At the GGA-PBEsol level, Rh(111) with 0.25 ML of adsorbed N (remark: the added element's arrangement is assumed) shows a d-band centre of top-layer Rh relative to the Fermi level of -1.96 eV.